La2(CN2)3 (R-3c) by r2SCAN meta-GGA => density 3.10 g cm⁻³, signed distance to the hull of all other phases (positive above) 47 meV per atom, cohesive energy 6.28 eV atom⁻¹
MgIn2SnN4 (I-4) by r2SCAN meta-GGA => density 6.04 g cm⁻³, signed distance to the hull of all other phases (positive above) 18 meV per atom, cohesive energy 3.89 eV atom⁻¹
Sr3SiO5 (P4/ncc) by r2SCAN meta-GGA => density 4.72 g cm⁻³, signed distance to the hull of all other phases (positive above) 6 meV per atom, cohesive energy 5.91 eV atom⁻¹
Ga(NO2)(NO3)4 (C2) by r2SCAN+rVV10 => density 2.49 g cm⁻³, signed distance to the hull of all other phases (positive above) -10 meV per atom, cohesive energy 3.78 eV atom⁻¹